Calculated properties

Formula	System	Functional	Remark	Soft-mode frequency along a [cm-1]	Soft-mode frequency along b [cm-1]	Soft-mode frequency along c [cm-1]	Soft-mode share of the ionic permittivity along a	Soft-mode share of the ionic permittivity along b	Soft-mode share of the ionic permittivity along c
Sr5Zr4O13 (Ruddlesden-Popper)	Cmc21 symmetry, no applied stress, a ≤ b in the frame of the ideal RP cell	LDA	the same calculation in r2SCAN+rVV10 missed its lab check	149	149	152	0.14	0.14	0.14
Ruddlesden-Popper Sr5Ti4O13 with 1 Sr replaced by Ba per 2 formula units	zero-stress equilibrium, C2 structure, high-symmetry RP parent axes a ≤ b	LDA	the same calculation in r2SCAN+rVV10 missed its lab check; functionals disagree on whether it's polar	50	50	178	0.12	0.47	0.14
rock-salt SrO with 1 Be for Sr in 16 formula units	stress-free, space group R3m, pseudocubic axes a ≤ b ≤ c	LDA	the same calculation in r2SCAN+rVV10 missed its lab check	218	218	218	0.33	0.33	0.33
Ca5Ti4O13 (Ruddlesden-Popper)	Cmc21 symmetry, no applied stress, a ≤ b in the frame of the ideal RP cell	PBEsol	the same calculation in r2SCAN+rVV10 missed its lab check; the cell is polar, so this may be a frozen ferroelectric's response	42	42	204	0.62	0.62	0.28
perovskite (CaTiO3)_8 cell with Bi occupying 1 and Li occupying 1 of the Ca positions	min-energy config. found, stress = 0, SG Pm, axes apc ≤ bpc ≤ cpc	LDA	the same calculation in r2SCAN+rVV10 missed its lab check; the perovskite cell's tilts and polarity may come from its cation order; the cell is polar, so this may be a frozen ferroelectric's response	72	123	210	0.16	0.40	0.24
rutile cell of 16 TiO2 formula units in which 1 Sc and 1 Sb occupy Ti sites	lowest-energy configuration found, zero stress, Fmm2, ideal rutile axes a ≤ b	PBEsol	the same calculation in r2SCAN+rVV10 missed its lab check; functionals disagree on whether it's polar; the cell is polar, so this may be a frozen ferroelectric's response; undoped rutile TiO2 comes out much too soft	30	30	84	0.68	0.68	0.19
perovskite (BaZrO3)_8 cell with In occupying 1 and Ta occupying 1 of the Zr positions	lowest-energy configuration found, zero stress, space group P-1, pseudocubic axes with a ≤ b ≤ c	LDA	the same calculation in r2SCAN+rVV10 missed its lab check; its symmetry isn't settled	109	105	118	0.56	0.12	0.41
rutile cell of 16 TiO2 formula units in which 2 Ga and 1 Mo occupy Ti sites	lowest-energy configuration in the search, zero-stress geometry, symmetry Cm, a ≤ b along the parent rutile axes	r²SCAN+rVV10	this method missed its lab check; functionals disagree on whether it's polar; the cell is polar, so this may be a frozen ferroelectric's response; undoped rutile TiO2 comes out much too soft	61	61	66	0.18	0.18	0.32